Calculated properties

| compound | space group | system | theory | calculated bandgap energy [eV] |
|---|---|---|---|---|
| C$_{4}$H$_{5}$BrClN$_{3}$ | P$\bar{1}$ | at 1 GPa | HSE06+D3(BJ) | 3.34 |